According to WC, the Ti2TaSn(110) surface (P4/mmm) (7.2 Å film) (remark: doubtful: it includes the strain energy of another functional's geometry) has a γ_surf of 1.82 J m⁻². According to r2SCAN+SOC, a neutral Al-on-Zr antisite in Zr3Ir2RhAl3 (P31m) (27-atom cell, from the pure elements) (remark: doubtful: it includes the strain energy of another functional's geometry) has a formation energy E_f of 1.16 eV. According to OFR2, neutral interstitial rhodium in CaRh2O6 (P-31m) (27-atom cell, from the pure elements) (remark: doubtful: it includes the strain energy of another functional's geometry) has a formation energy E_f of -1.69 eV. According to r²SCAN, Mo substituting for Ti in beta-Al2TiO5 (Cmcm) (1 in 6) (remark: doubtful: differences from other cells or methods may come from unequal k-meshes, smearings or other settings) has a max. atomic spin moment ms of 1.142 μ_B. According to PBEsol, SnSeTe (Pnma) has a DOS within ~0.4 eV of EF of 0.294 states/eV per atom. According to r²SCAN, a gallium dopant on a boron site in ditungsten boride (W2B) (I4/mcm) (1 in 8) has a DOS within ~0.4 eV of EF of 0.514 states/eV per atom. According to HSE06, a (001) film of Y2O3 (about 13 Å thick, with Sc for the outermost Y) has a computed electronic band gap of 4.80 eV. At the rev-vdW-DF2 level, a nickel dopant on a palladium site in Mg5PdZn2 (Fmmm) (1 in 4) (remark: doubtful: it includes the strain energy of another functional's geometry) shows a substitutional energy of 1.40 eV. According to r2SCAN+D3(BJ), a boron dopant on a carbon site (site 2 of 2) in Rb2PtC4N4 (C2/c) (1 in 16) has a net μ_spin per cell of 1 μ_B and a max. atomic spin moment ms of 0.382 μ_B. At the HISS level, a platinum dopant on a silver site in AgCu6 (R-3) (1 in 4) shows a DOS within ~0.4 eV of EF of 0.227 states/eV per atom. At the HISS level, the (100) surface of Ti2IrGe2 (C2/m) (8.7 Å film) (remark: doubtful: it includes the strain energy of another functional's geometry) shows a γ_surf of 1.98 J m⁻². According to r²SCAN, Ag2Ga2SeTe3 (C2) has a Debye temperature from elastic constants of 190.3 K.